Simulation summary

When a full inhibitor layer of pinacolborane (bound by HBpin → HBpin*) on clean (100) surface of TiN (1.78 nm² periodic slab, molecular surface concentration 2.2 nm⁻²) is calculated with r2SCAN+rVV10 (remark: its electronic state is in doubt), the work function (WF) is 2.29 eV. We ran r2SCAN+rVV10 on an inhibitor layer of acetic acid (bound by AcOH → C2H3O2* + ½ H2) on uncovered cubic TaN(100) in a distorted form (1.54 nm² periodic slab, molecular surface concentration 0.6 nm⁻²) (remark: its electronic state is in doubt; r2SCAN+rVV10's magnetism here may be an artefact) and found that its work function (WF) is 3.08 eV. We ran r2SCAN+rVV10 on a full inhibitor layer of (dimethylamino)trimethylsilane (bound by SiMe3(NMe2) → SiC5H14N* + ½ H2) on bare Rh(111) (0.99 nm² cell, 2.0 molecules per nm²) and found that its work function (WF) is 3.41 eV.